First-principles data

With DFT-LDA, we obtain for polar orthorhombic HfO2 (space group 29) with cation-site Ho at 12.5% and compensating O vacancies on 3.12% of the O sublattice (σ = 0, one Hf28Ho4O62 SQS supercell, coherent polarization reversal with polar/spacer layer exchange) (remark: not checked against measurements) a ferroelectric switching barrier of 47.1 meV per formula unit, a ΔE(reversed − initial), same dopant site occupancy of 43.8 meV per formula unit and a ferroelectric polarization P_s along c, half of the total reversal 2P_s of 43.7 μC cm⁻².
Calculations on wurtzite ZnO doped with 8.33% Cd on the cation sites ((0001) film, biaxial strain ε = -3%, one Zn44Cd4O48 quasirandom cell, lowest-lying unconstrained +P to −P path found, 48 f.u.) with r2SCAN+rVV10 (remark: not checked against measurements) yield a ferroelectric switching barrier of 76.4 meV per formula unit.
With r2SCAN meta-GGA, we obtain for polar orthorhombic Hf0.5Zr0.5O2 (space group 29) with cation-site Lu at 6.25% and compensating O vacancies on 1.56% of the O sublattice (biaxially strained (-2%) (001) film, single Hf15Zr15Lu2O63 SQS, coherent polarization reversal through the tetragonal structure) (remark: not checked against measurements) a ferroelectric switching barrier of 45.8 meV per formula unit, a ΔE(reversed − initial), same dopant site occupancy of 12.3 meV per formula unit and a ferroelectric polarization P_s along c, half of the total reversal 2P_s of 53.7 μC cm⁻².
With DFT (PBEsol), we obtain for wurtzite ZnO doped with 8.33% Be on the cation sites ((0001) film, biaxial strain ε = 0%, one Zn44Be4O48 quasirandom cell, lowest-lying unconstrained +P to −P path found, 48 f.u.) (remark: not checked against measurements) a ferroelectric switching barrier of 56.6 meV per formula unit.
With HSE06 on r2SCAN+rVV10 geometries, we obtain for wurtzite GaN co-doped with Mg (4.17% of cation sites) and Ge (4.17% of cation sites) (0 GPa, one Ga44Mg2Ge2N48 quasirandom supercell, lowest of the unconstrained ferroelectric switching paths found, 48 formula units) (remark: not checked against measurements) a ferroelectric switching barrier of 106.9 meV per formula unit.
With HSE06 on r2SCAN+rVV10 geometries, we obtain for polar orthorhombic Hf0.75Zr0.25O2 (space group 29) with cation-site Sr at 6.25% and compensating O vacancies on 3.12% of the O sublattice (0 GPa, one Hf23Zr7Sr2O62 quasirandom supercell, spatially uniform +P to −P switching, tetragonal pathway) (remark: not checked against measurements; the tetragonal structure is distorted) a ferroelectric switching barrier of 61.1 meV per formula unit.
Calculations on polar orthorhombic Hf0.5Zr0.5O2 (space group 29) with cation-site Er at 6.25% and compensating O vacancies on 1.56% of the O sublattice ((001) film, biaxial strain ε = +2%, one Hf15Zr15Er2O63 quasirandom cell, lowest-lying unconstrained +P to −P path found, 32 f.u.) with r2SCAN+rVV10 (remark: not checked against measurements; the path passes a structure below both polar states; may be too low; its saddle is one of uniform reversal) yield a ferroelectric switching barrier of 12.3 meV per formula unit.
Calculations on polar orthorhombic HfO2 (space group 29) with cation-site In at 6.25% and compensating O vacancies on 1.56% of the O sublattice (biaxially strained (-2%) (001) film, single Hf30In2O63 SQS, coherent polarization reversal through the tetragonal structure) with DFT (PBEsol) (remark: not checked against measurements) yield a ferroelectric switching barrier of 59.1 meV per formula unit, a ΔE(reversed − initial), same dopant site occupancy of -3.0 meV per formula unit and a ferroelectric polarization P_s along c, half of the total reversal 2P_s of 55.9 μC cm⁻².
Calculations on wurtzite GaN co-doped with Sr (4.17% of cation sites) and Ti (4.17% of cation sites) (σ = 0, Ga44Sr2Ti2N48 SQS (one configuration), homogeneous P reversal, wurtzite → h-BN-like → inverted wurtzite) with r2SCAN meta-GGA (remark: not checked against measurements) yield a ferroelectric switching barrier of 447.2 meV per formula unit, a ΔE(reversed − initial), same dopant site occupancy of 4.0 meV per formula unit and a ferroelectric polarization P_s along c, half of the total reversal 2P_s of 130.2 μC cm⁻².
With r2SCAN+rVV10, we obtain for wurtzite AlN with Hf on 2.08% of the cation sites and C on 2.08% of the anion sites (stress-free, one quasi-random Al47HfCN47 cell, uniform polarization reversal through the layered hexagonal structure) (remark: not checked against measurements) a ferroelectric switching barrier of 216.0 meV per formula unit, a ΔE(reversed − initial), same dopant site occupancy of 3.7 meV per formula unit and a ferroelectric polarization P_s along c, half of the total reversal 2P_s of 132.3 μC cm⁻².
Calculations on wurtzite AlN with Li on 8.33% of the cation sites and Ta on 8.33% of the cation sites (stress-free, one quasi-random Al40Li4Ta4N48 cell, uniform polarization reversal through the layered hexagonal structure) with DFT (PBEsol) (remark: not checked against measurements) yield a ferroelectric switching barrier of 55.3 meV per formula unit, a ΔE(reversed − initial), same dopant site occupancy of -7.2 meV per formula unit and a ferroelectric polarization P_s along c, half of the total reversal 2P_s of 117.5 μC cm⁻².
Calculations on o-Hf0.5Zr0.5O2 (Pca2₁, polar) ((101) epitaxial film, biaxial strain of -2%, alloy modelled by one Hf16Zr16O64 SQS, spatially uniform switching by oxygen transit through the metal planes, via Pbcm) with r2SCAN meta-GGA (remark: not checked against measurements) yield a ferroelectric switching barrier of 139.7 meV per formula unit and a ferroelectric polarization P_s along c, half of the total reversal 2P_s of 66.9 μC cm⁻².